Task: estimate the transition-state theory on HSE06-D3(BJ)//r2SCAN+rVV10 result for bis(acetylacetonato)dicarbonylruthenium adsorbed on amorphous Ta2O5 with 4.7 OH per nm² (1.27 nm² cell, gas at 10 Pa) (remark: not checked against measurements; crowded by its periodic images; one patch of a glass that a learned potential made; the slab has a lower form).
Answer: lg θ_eq for molecular adsorption at 250 °C, with no reactions considered -0.2

Task: estimate the PBE0-D3(BJ)//ωB97X-D3(BJ) result for the gas-phase silylation Si(OCH3)4 + Si2H6 → CH3OSi(OCH3)(SiH3)OCH3 + SiH3OCH3 (remark: not checked against measurements).
Answer: activation enthalpy at 298 K relative to the separated reactants on the singlet surface 169.6 kJ mol⁻¹

Q: What does HSE06 on r2SCAN geometries give for 4H-SiC:Te (P63mc, [Te] = 1.0×10²¹ cm⁻³, 2.08% of C sites) (periodic array of neutral dopants, site beside 4 Si (hexagonal), at the undoped r2SCAN lattice, site symmetry m, no spin-orbit coupling) (remark: not checked against measurements; another form is close in energy, and other methods may prefer it)?
A: The computed gap between occupied and unoccupied bands of the doped supercell at the sampled k-points is 0.601 eV.

Q: What does r2SCAN+rVV10//rev-vdW-DF2 give for the elementary step MoN(CO)₃* → MoN(CO)₂* + CO* on the Mo/N termination of β-Mo₂N(001) (remark: the same calculation in rev-vdW-DF2 missed its lab check; no saddle, and the path may rise further)?
A: The energy barrier of the proposed pathway from the adsorbed reactant is 0.47 eV.

Q: What does r2SCAN+rVV10 give for a free-standing (111) film of 3 cation layers cut from cubic (Fm-3m) HfO2 (bare, held to its symmetry) (remark: this method missed its lab check; keeps its phase only while its symmetry is held)?
A: The (d_1,2 − d_bulk)/d_bulk for cation planes numbered from the surface (mean over both sides of the slab) is -1.3 %.

Q: What does r2SCAN+rVV10 give for P42/nmc tetragonal HfO₂, Pb on 9.38% of cation sites, compensating O vacancies on 4.69% of O sites (fully relaxed Hf₂₉Pb₃O₆₁ supercell, one special quasi-random structure) (remark: not checked against measurements; the tetragonal cell is distorted, and is tetragonal only on average)?
A: The shortest lattice parameter of the pseudocubic cell is 5.098 Å, the intermediate pseudocubic lattice parameter is 5.104 Å and the longest pseudocubic lattice parameter is 5.164 Å.

Q: What does LAK ΔSCF on r2SCAN geometries give for an O atom (neighbours Zn at 1.96 Å (which has 4 O), In at 2.10 Å (6 O), In at 2.12 Å (5 O), In at 2.30 Å (6 O)) in amorphous indium gallium zinc oxide with an atomic ratio of In:Ga:Zn = 2:1:1 (quenched structure 4, no defects) (remark: not checked against measurements; a learned potential made the glass)?
A: The ΔBE(O 1s) relative to the O mean in the defect-free film is -0.29 eV.

Task: estimate the r2SCAN result for interstitial H in an amorphous SiO₂ stack with Mo(110) electrodes on both sides and 1.8 extra O per nm² (7.1 Å from the electrode surface plane at interface 1, inside amorphous SiO₂, 8.9×10¹³ cm⁻²) (remark: one site in one model; another charge is nearly as low).
Answer: charge state at the electrode Fermi level 0.00 e, Bader electrons gained by the electrode from the defect -0.02, net Bader charge of the H atom 0.64 e and nearest-neighbor distance of the H atom, to O 0.970 Å

Task: estimate the DD-RSH-CAM result for Mg in an interstitial position in tetragonal BaTiO₃ (remark: the perfect host is probably unstable at 0 K; a lower state may be missing; this method missed its lab check).
Answer: (2+/+) defect level above the top of the valence band 3.84 eV and (2+/+) defect level below the bottom of the conduction band 0.50 eV

Task: estimate the rev-vdW-DF2 result for MeSO3H adsorbed on bare Mo(110) (coverage 0.89 per nm², reacted: split into CH3SO (on Mo), O (on Mo) and OH (on Mo), 2 S-O bonds opened) (remark: the same calculation in r2SCAN+rVV10 missed its lab check; other products may be lower).
Answer: reactive chemisorption energy, gas-phase reference (negative = exothermic) -6.34 eV

Task: estimate the r2SCAN result for Dy-substituted wurtzite AlN (25% cation-site substitution) (unstressed single-domain crystal, disorder represented by a single Al₃₆Dy₁₂N₄₈ quasirandom cell) (remark: not checked against measurements).
Answer: piezoelectric stress coefficient e33 1.77 C m⁻², piezoelectric stress coefficient e31 -0.70 C m⁻², piezoelectric stress coefficient e15 -0.38 C m⁻² and effective thin-film piezoelectric coefficient e31,f -1.47 C m⁻²

Task: estimate the scalar-relativistic MP2 result for a pair of neutral Sr and La atoms in vacuum (lowest state found, referenced to the free atoms) (remark: not checked against measurements).
Answer: energy relative to the separated atoms at R = 0.9 Å 403.1 eV, energy relative to the separated atoms at R = 1 Å 271.3 eV, energy relative to the separated atoms at R = 1.1 Å 187.1 eV, energy relative to the separated atoms at R = 1.2 Å 129.8 eV, energy relative to the separated atoms at R = 1.3 Å 91.06 eV and energy relative to the separated atoms at R = 1.4 Å 63.80 eV

Q: What does harmonic transition-state theory on RPBE//rev-vdW-DF2 give for the reaction Al(CH3CH(CH2)CH3)3Cl* + ScCp2* → Sc(CH3CH(CH2)CH3)Cp2* + Al(CH3CH(CH2)CH3)2Cl* on Al/Sc-terminated Al3Sc(111)?
A: The log10 of the site-normalized forward rate constant in s⁻¹ at unit coverages, 200 °C is -7.7, the log10 of the site-normalized forward rate constant in s⁻¹ at unit coverages, 300 °C is -4.3 and the log10 of the site-normalized forward rate constant in s⁻¹ at unit coverages, 400 °C is -2.0.

Q: What does harmonic transition-state theory on r2SCAN+rVV10//rev-vdW-DF2 give for the reaction CH3CNHCH* → CH3CNCH* + H* on Ir(111) (remark: the same calculation in rev-vdW-DF2 missed its lab check on barriers)?
A: The log10 k_fwd (s⁻¹) at 200 °C is -5.9, the log10 k_fwd (s⁻¹) at 300 °C is -2.5, the log10 k_fwd (s⁻¹) at 400 °C is -0.2 and the log10 of the reverse rate coefficient in s⁻¹ per surface site at 300 °C, for unit coverages of the reacting species is 0.9.

Task: estimate the scalar-relativistic CCSD(T) result for an isolated pair of neutral Cu and Tc atoms (lowest electronic state found, relative to the separate atoms) (remark: not checked against measurements).
Answer: energy relative to the separated atoms at R = 2 Å -0.162 eV and energy relative to the separated atoms at R = 2.2 Å -0.984 eV

Q: What does r2SCAN with semicore states give for an In atom (bonded to 5 O at 2.02 to 2.36 Å) in amorphous indium gallium zinc oxide with an atomic ratio of In:Ga:Zn = 5:1:3 (quenched structure 3, no defects) (remark: such values missed their lab check, which had only other elements; a learned potential made the glass)?
A: The ¹¹⁵In quadrupolar coupling constant C_Q is 224 MHz.